First-principles data

formula & system & functional & remark & thermochemical threshold at 0 K [eV] \\
\hline
the gas-phase dissociative ionization e⁻ + (SiMeCl2)2 → CH3SiClSiCl2CH3⁺ (rearranged) + Cl + 2 e⁻ & parent molecule: 1,1,2,2-tetrachloro-1,2-dimethyldisilane & CCSD(T)//ωB97X-D3(BJ) & not checked against measurements & 11.55 \\
the gas-phase dissociative electron attachment e⁻ + GeCl(OH)3 → Ge(OH)3 + Cl⁻ & - & r²SCAN-D4//ωB97X-D3(BJ) & not checked against measurements & 0.45 \\
gas-phase DEA reaction TiCl(OH)$_{3}$ + e⁻ → Ti(OH)$_{3}$⁻ + Cl & - & r²SCAN-D4//ωB97X-D3(BJ) & not checked against measurements & 4.38 \\
the gas-phase dissociative ionization e⁻ + Mo(iPrCp)2H2 → Mo(iPrCp)2H + H⁺ + 2 e⁻ & - & ωB97M-V//ωB97X-D3(BJ) & not checked against measurements & 16.23 \\
gas-phase dissociative electron attachment e⁻ + HCOOMe → CH2OCHO⁻ + H & parent molecule: methyl formate & ωB97M-V//ωB97X-D3(BJ) & not checked against measurements & 3.40 \\
the gas-phase dissociative electron attachment e⁻ + CrOCl2 → CrOCl⁻ + Cl & - & B2GP-PLYP-D3(BJ)//ωB97X-D3(BJ) & not checked against measurements; spin-contaminated & 1.81 \\
gas-phase dissociative ionization e⁻ + Ir(acac)(cod) → Ir(acac) + cod⁺ + 2 e⁻ & acac: acetylacetonato, cod: 1,5-cyclooctadiene & B2GP-PLYP-D3(BJ)//ωB97X-D3(BJ) & not checked against measurements & 14.00 \\
gas-phase DEA reaction AsH$_{3}$ + e⁻ → AsH$_{2}$⁻ + H & - & CCSD(T)//ωB97X-D3(BJ) & not checked against measurements & 1.89 \\
gas-phase dissociative electron attachment e⁻ + MoCpBr → MoBr + Cp⁻ & - & ωB97M-V//ωB97X-D3(BJ) & not checked against measurements & 2.00 \\
the gas-phase dissociative ionization e⁻ + AlCl2(NH3) → AlCl2⁺ + NH3 + 2 e⁻ & - & B2GP-PLYP-D3(BJ)//ωB97X-D3(BJ) & not checked against measurements & 8.96 \\
H⁺ fragment ion production via e⁻ + GeH(SiH$_{3}$) → Ge(SiH$_{3}$) + H⁺ + 2e⁻ in the gas phase & - & r²SCAN-D4//ωB97X-D3(BJ) & not checked against measurements & 16.42 \\
the gas-phase dissociative electron attachment e⁻ + Mo(EtCp)(CO)(NO) → Mo(EtCp)(CO) + NO⁻ & - & B2GP-PLYP-D3(BJ)//ωB97X-D3(BJ) & not checked against measurements; spin-contaminated & 3.86 \\
gas-phase dissociative ionization e⁻ + As(OEt) → As⁺ + OEt + 2 e⁻ & - & PBE0-D3(BJ)//ωB97X-D3(BJ) & not checked against measurements; an atom's spin-orbit lowering may be too small; a structure keeps a stray imaginary mode & 12.44 \\
gas-phase dissociative ionization e⁻ + Me2CO → CH3CO⁺ + CH3 + 2 e⁻ & parent molecule: acetone & r²SCAN-D4//ωB97X-D3(BJ) & - & 10.36 \\
I⁻ formation from gaseous BFI$_{2}$ by electron-induced ion-pair dissociation, leaving BFI⁺ & - & PBE0-D3(BJ)//ωB97X-D3(BJ) & not checked against measurements & 7.93 \\
gas-phase dissociative electron attachment e⁻ + MoPhF5 → MoPhF4⁻ + F & - & B2GP-PLYP-D3(BJ)//ωB97X-D3(BJ) & not checked against measurements & 0.27 \\
gas-phase ion-pair formation e⁻ + AlMe2(StBu) → AlMe(StBu)⁺ + CH3⁻ + e⁻ & - & ωB97M-V//ωB97X-D3(BJ) & not checked against measurements & 9.39 \\
gas-phase EI fragmentation NHBr + e⁻ → [NBr]⁺ + H + 2e⁻ & - & ωB97M-V//ωB97X-D3(BJ) & not checked against measurements & 13.91 \\
F⁺ fragment ion production via e⁻ + GeFI$_{2}$ → GeI$_{2}$ + F⁺ + 2e⁻ in the gas phase & - & ωB97M-V//ωB97X-D3(BJ) & not checked against measurements & 20.86 \\
gas-phase dissociative ionization e⁻ + C5Me5 → C9H12⁺ (SMILES CC1=C(C)C(C)=C(C)[C]1) + CH3 + 2 e⁻ & parent molecule: pentamethylcyclopentadienyl radical & ωB97M-V//ωB97X-D3(BJ) & not checked against measurements; a ground state's spin is unsure & 11.72 \\
F⁺ fragment ion production via e⁻ + YOF → YO + F⁺ + 2e⁻ in the gas phase & - & PBE0-D3(BJ)//ωB97X-D3(BJ) & not checked against measurements & 23.22 \\
gas-phase dissociative electron attachment e⁻ + GaMe2(GeH3) → GaMe(GeH3) + CH3⁻ & - & r²SCAN-D4//ωB97X-D3(BJ) & not checked against measurements & 3.03 \\
electron-attachment-induced dissociation of gaseous GeCl$_{3}$(O$_{2}$CH) into Cl and isomerized GeCl$_{2}$(O$_{2}$CH)⁻ & - & ωB97M-V//ωB97X-D3(BJ) & not checked against measurements & -0.21 \\
gas-phase ion-pair formation e⁻ + LaCp → La⁺ + Cp⁻ + e⁻ & - & CCSD(T)//ωB97X-D3(BJ) & not checked against measurements; a ground state's spin is unsure; an atom's spin-orbit lowering may be too small & 7.96 \\